crystal; case; functional; remark; harmonic free energy of adsorption at 10 Pa and 200 °C [eV]; harmonic free energy of adsorption at 10 Pa and 300 °C [eV]; harmonic free energy of adsorption at 10 Pa and 400 °C [eV]
MoOCl adsorbate on the Si termination of hexagonal MoSi2(10-11); -; optB88-vdW//rev-vdW-DF2; the same calculation in rev-vdW-DF2 missed its lab check on binding energies; -3.89; -3.58; -3.28
CH3N(CH3)CH2C(CH3)O/Ni(111) adsorption system; -; optB88-vdW//rev-vdW-DF2; the same calculation in rev-vdW-DF2 missed its lab check on binding energies; -0.10; 0.23; 0.55
SiH3Cl adsorbed on the Si-terminated NiSi2(111) surface; -; r²SCAN+rVV10//rev-vdW-DF2; the same calculation in rev-vdW-DF2 missed its lab check on binding energies; 0.78; 0.99; 1.20
WOF4 surface species on an WSi2(112) slab (tetragonal, Si-terminated); -; r²SCAN+rVV10//rev-vdW-DF2; the same calculation in rev-vdW-DF2 missed its lab check on binding energies; 0.60; 0.85; 1.09
Al(iPr-amd)(C2H5)2* on the mixed Al/Co termination of CoAl(110); iPr-amd: N,N'-diisopropylacetamidinate; optB88-vdW//rev-vdW-DF2; "the same calculation in rev-vdW-DF2 missed its lab check on binding energies; some starts fell apart, so it may be short-lived"; 0.20; 0.55; 0.90
CH3CHCH2/Mo(110) adsorption system; -; rev-vdW-DF2; this method missed its lab check on binding energies; -0.46; -0.19; 0.08
cyclopentadiene on the Ir(211) surface; -; optB88-vdW//rev-vdW-DF2; the same calculation in rev-vdW-DF2 missed its lab check on binding energies; -1.79; -1.51; -1.23
cyclo[CH2CH2CH2CH2CH2] adsorbed on Al-terminated γ-TiAl(110); -; rev-vdW-DF2; this method missed its lab check on binding energies; 0.76; 0.98; 1.20
adsorbed NO on Ni–Si-terminated NiSi(010) (lattice constants ordered b < a < c); -; RPBE//rev-vdW-DF2; the same calculation in rev-vdW-DF2 missed its lab check on binding energies; -0.55; -0.29; -0.03
AlHI2 adsorbed on the Al/Rh termination of RhAl(110); -; optB88-vdW//rev-vdW-DF2; "the same calculation in rev-vdW-DF2 missed its lab check on binding energies; a bond is so stretched that an adsorbate may be little more than its pieces; some starts fell apart, so it may be short-lived"; -1.62; -1.36; -1.10
N2H4 adsorbed on N-terminated ε-TaN(10-11); -; optB88-vdW//rev-vdW-DF2; the same calculation in rev-vdW-DF2 missed its lab check on binding energies; -0.73; -0.47; -0.20
PH3 adsorbed on Al/Ni-terminated NiAl(110); -; RPBE//rev-vdW-DF2; the same calculation in rev-vdW-DF2 missed its lab check on binding energies; 0.70; 0.92; 1.15